DFT results

GW (G0W0@PBE) predicts that orthorhombic InAlPAs (Pmm2) has a calculated electronic band gap of 1.62 eV.